Computed values

r2SCAN+U run on Cl6CsMnPu (P312, No. 149) finished: Mn local moment = 4.51 μB, Pu local moment = -4.71 μB, Cl local moment = 0.04 μB